DFT results

Within PBEsol, Ba2PdGa3 (Fmmm) is found to have a formation energy of -0.51 eV per atom.
Within GW (G₀W₀@PBE), CsSrH3 (Pm-3m) (uniaxial strain ε = +2% along [001]) is found to have a computed band gap of 4.89 eV.
Within r2SCAN+rVV10, SiBi4Se7 (P-3m1) ((0001) in-plane biaxial strain of -1.5%) is found to have a lattice constant a of 4.030 Å, a lattice constant c of 23.11 Å, a density of 7.238 g/cm³, a mean distance to the nearest neighbour of 2.832 Å, a shortest distance from Si to its first shell of neighbours of 2.760 Å and a longest distance from Si to its first shell of neighbours of 2.760 Å.
Within HSE06, Hf4Pt4AlInSb2 (I-4) is found to have a lattice constant a of 6.274 Å, a lattice constant c of 12.59 Å, a density of 12.60 g/cm³ and a mean distance to the nearest neighbour of 2.687 Å.
Within TPSSh, Au2MgSiSeTe3 (P1) is found to have a computed band gap of 1.39 eV.
Within PBEsol, CdMgSe2 (P3m1) (+1.2% [11-20]/[1-100] shear strain) is found to have an energy relative to the unstrained cell of 0.177 meV/atom and a shear stress of 0.168 GPa.
Within PBEsol+DMFT, VMn2Ge (P4/mmm) (at the lattice parameters of VMn2Si) is found to have a largest lasting moment of a d shell in the paramagnet of 0.452 μB, a largest instantaneous moment of a d shell of 1.907 μB and a mass enhancement of the quasiparticles of 1.580.
Within r2SCAN, NbZrInC (P-3m1) is found to have a density of states within about 0.2 eV of the Fermi level of 0.312 states/eV per atom, a shear modulus (Hill average) of 97.83 GPa, a Young's modulus (Hill average) of 239.8 GPa, an elastic constant C11 of 283.8 GPa, an elastic constant C12 of 75.56 GPa and an elastic constant C13 of 83.65 GPa.